| crystal | system | functional | remark | log10 of the net rate per site in s⁻¹, ignoring competing reactions (150 °C) | log10 of the net rate per site in s⁻¹, ignoring competing reactions (250 °C) | log10 of the net rate per site in s⁻¹, ignoring competing reactions (350 °C) |
|---|---|---|---|---|---|---|
| a-SiO2 with a surface OH coverage of 4.1 per nm² | reaction [C4H10O2Si]H* + Hf(NMe2)4 → [C4H10O2Si]Hf(NMe2)3* + HNMe2 (Hf(NMe2)4 = tetrakis(dimethylamido)hafnium) at a full inhibitor layer of butyltrihydroxysilane (bound by Si(nBu)(OH)3 + H* → SiC4H11O2* + H2O; 2.8 per nm²), less one molecule per cell,, lateral cell area 1.45 nm², under 10 Pa of gas | transition-state theory on r²SCAN+rVV10 | not checked against measurements; from a constrained structure, not a true saddle; one patch of a glass that a learned potential made; the slab has a lower form; with estimated vibrations | 4.1 | 3.8 | 2.6 |
| Ru(0001) (clean surface) | reaction Hf(NMe2)4 → C8H23HfN4* + H* (by C-H scission; Hf(NMe2)4 = tetrakis(dimethylamido)hafnium) at a full inhibitor layer of 1,2,4-triazole (bound by triazole → C2H3N3*; 3.8 per nm²), less one molecule per cell,, lateral cell area 1.57 nm², under 10 Pa of gas | transition-state theory on optB88-vdW//r²SCAN+rVV10 | not checked against measurements; an unconfirmed saddle; assumes that the H is carried off; with estimated vibrations | -1.2 | -2.2 | -2.9 |
| a-Si3N4 with 4.3 NH2/nm² and 4.3 NH/nm² | reaction N-H* + Ru(EtCp)(dmpd) → N-Ru(dmpd)* + EtCpH (Ru(EtCp)(dmpd) = (2,4-dimethylpentadienyl)(ethylcyclopentadienyl)ruthenium) at a full inhibitor layer of acetic acid (bound by AcOH + NH2* → C2H3O2* + NH3; 4.3 per nm²), lateral cell area 1.16 nm², under 10 Pa of gas | transition-state theory on r²SCAN+rVV10 | not checked against measurements; a spectator ligand has slipped on or left its metal; its edge-sharing tetrahedra may be unusually reactive; one patch of a glass that a learned potential made; the slab has a lower form; with estimated vibrations | -31.8 | -26.2 | -22.4 |